Simulation summary

## HfN in Fm-3m, Cl interstitial (Cl(i)), Cl pushes one N aside and takes its lattice position, HCl/H2 atmosphere at 1 bar of each gas, barring compound formation
PBEsol on rescaled r²SCAN geometries results
remark: not checked against measurements; the small cell strains the interstitial, raising its energy
log10 of the solubility in Cl atoms per host atom (100 °C): -118.7
log10 of the solubility in Cl atoms per host atom (400 °C): -68.0
log10 of the solubility in Cl atoms per host atom (800 °C): -44.4

## Pd2Si in P-62m, Cl interstitial (Cl(i)), HCl and H2 partial pressures of 1 bar each, compound formation neglected
RPBE on rescaled r²SCAN geometries results
remark: not checked against measurements
log10 of the solubility in Cl atoms per host atom (100 °C): -50.0
log10 of the solubility in Cl atoms per host atom (400 °C): -30.0
log10 of the solubility in Cl atoms per host atom (800 °C): -20.7

## VN in P-6m2, Cl interstitial (Cl(i)), Cl_N plus the kicked-out N atom, p_Cl2 = 1 bar, competing compounds not considered
RPBE on rescaled r²SCAN geometries results
remark: not checked against measurements; the lowest interstitial has a host atom off its site, which may take a high barrier to reach; in the undisturbed crystal it would dissolve less, bind to vacancies much more strongly and perhaps move faster; the small cell strains the interstitial, raising its energy
log10 of the solubility in Cl atoms per host atom (100 °C): -118.8
log10 of the solubility in Cl atoms per host atom (400 °C): -68.0
log10 of the solubility in Cl atoms per host atom (800 °C): -44.4